According to PBEsol, bulk diffusion of Ni in Cu (remark: the same calculation in r2SCAN missed its lab check) has a diffusion activation energy Q, including any defect formation of 2.38 eV.
At the RPBE//r2SCAN+rVV10 level, the reaction O(g) → O(surface) on InP (110) surface, bare before adsorption, with 12.2 × 10¹⁴ O atoms/cm² adsorbed (1.47 nm² surface cell) (remark: r2SCAN+rVV10 missed its lab check on metals; a rebuilt layer, which a real surface needn't reach) shows an average reaction energy from zero to this coverage of -5.50 eV.
According to transition-state theory on r2SCAN+rVV10, the reaction B-O + HCl → B-Cl + H-O of one molecule with one B-O bond in borosilicate glass with four B to 15 Si (modelled as Si30B8O72) (at one 1.36 Å bond picked as typical, with the attacked B bonded to 3 O, and the leaving O to 1 B and 1 Si at an angle of 149° to the bond) (remark: not checked against measurements; the glass is a bond-switching model; may be several orders of magnitude too high; the attacked bond doesn't fully break; no tunnelling or back reaction) has a lg k at 25 °C (rate constant k in s⁻¹, reactant molecule already beside the bond) of -6.0 and a log₁₀ k_eff (effective rate per bond in s⁻¹, equilibrium with 1 bar gas, 25 °C) of -9.1.
At the rev-vdW-DF2 level, the reaction TaH3Cp2* → TaH3(Cp)* + (Cp)* on N-terminated ε-TaN(10-11) (remark: this method missed its lab check; it probably has a faster way to split) shows a transition-state energy referenced to the vapor-phase reactant of -2.96 eV.
At the r²SCAN level, an O atom (bonded to 2 In and 2 Zn; to 2 In and 1 Zn without the defect; 3.50 Å from the defect) at interstitial H (charge -1; as a hydroxyl; nearest metals Zn at 2.3 Å, Zn at 2.4 Å, In at 2.6 Å, Ga at 2.6 Å and Ga at 2.7 Å) in non-crystalline In–Ga–Zn oxide with [In]:[Ga]:[Zn] = 2:3:1 (remark: such values missed their lab check; a learned potential made the glass; metals trap two of the electrons, and in HSE06 such forms are almost never as stable as charge +1; includes a lasting rearrangement of the glass) shows a C_Q(¹⁷O) of 2.33 MHz and a quadrupolar asymmetry parameter ηQ of 0.50.
According to r²SCAN, Y on Hf's site next to interstitial H in HfO2 (Pca21) (in its lowest form at each charge) (remark: not checked against measurements) has a relaxation volume in charge state +1 with the Fermi level at the valence band maximum of 8.8 Å^3 and a relaxation volume ΔV_rel of the +1 charge state, Fermi energy at the conduction band edge of 10.5 Å^3.
At the r2SCAN+rVV10 level, the band of the rock of CH3 bonded to C (mixed with the C-C stretch of CH3 bonded to C; rock of CH2 bonded to C and N; the higher in wavenumber of 2 such; 7 modes per cell) at the reacting site after the step Si-H* + Hf(NEt2)4 → Si-Hf(NEt2)3* + HNEt2 on dimerized Si(100) slab (2×1 reconstruction, one terminal H per dimer atom) (cell area 1.2 nm²) (remark: not checked against measurements; the product may have lower forms) shows an out-of-plane IR intensity per cell of 9.0 km/mol.
At the optB88-vdW//rev-vdW-DF2 level, the reaction Ni(Me-amd)* → Ni* + Me-amd* on Si-terminated NiSi2(111) precovered with 15.6 Ni per nm² (1.15 nm² cell, Me-amd: N,N'-dimethylacetamidinate) (remark: the same calculation in rev-vdW-DF2 missed its lab check on clean surfaces' barriers; the saddle has no imaginary mode on a rigid slab; the clean surface was searched harder than the layer) shows a transition-state destabilisation relative to the clean surface, both energies referenced to the gas (positive = less stable) of 0.28 eV.
According to PBEsol, the band of the Hf-O stretch of OH bonded to Hf and In (mixed with the bend of OH bonded to Ga and In; one mode per cell) at the reacting site before the step O-H* + O-HfCl3* → (O)2HfCl2* + HCl (earlier: HfCl4 binds at O-H and loses Cl as HCl) on amorphous InGaZnO4 with 6.9 OH per nm² (1.2 nm² cell) (remark: not checked against measurements; one small patch, and a learned potential made the glass; rough, from few k-points) has an absolute IR intensity A per cell (E ∥ surface, both directions summed) of 280 km/mol.
According to r²SCAN, interstitial Si near the interface of HfO2/SiO2 on Si(001) (2.2 Å into the amorphous SiO2 from interface 2, the first interface of SiO2 with HfO2, bonded to 4 O at charge +2, bonded to 2 O at charge 0) (remark: one site in one model; shallow levels aren't counted; includes a wider rearrangement of the stack; the defect moves or rebonds away from this site; its depth differs with its charge) has a charge state of lowest formation energy with EF at the silicon valence band edge of 2 e and a thermodynamically stable charge state for EF at the Si CBM of 0.00 e.
According to PBE0-D3(BJ) on r2SCAN+rVV10 geometries, one Xe atom in amorphous TiSi2O6 (at one cell's bottleneck, in a ring of 4 Ti, 4 Si and 8 O atoms, centred 1.75 Å from the nearest atom of the undisturbed glass, closest contact Xe to O 2.91 Å) (remark: not checked against measurements; a learned potential made the glass; bonds of the glass change) has an overall permeation barrier along the optimal minimum-energy path (MEP) through the glass, referenced to the isolated gas species of 2.67 eV and an ETS − E_min for diffusion (TS: highest point of the easiest path through the glass, min: lowest-energy site) of 2.93 eV.
At the HSE06 level, the (Al_Si–Al_Si) defect complex in 4H-SiC (hexagonal–hexagonal Si site pair, spin magnetic moment per defect of 1 μB at charge -1 and 0 μB at charge -2) (remark: the pair isn't bound at some charges) shows a configuration coordinate displacement ΔQ for the -1/-2 transition of 0.74 amu^½ Å and a ΔR_max between charge states -1 and -2 of 0.06 Å.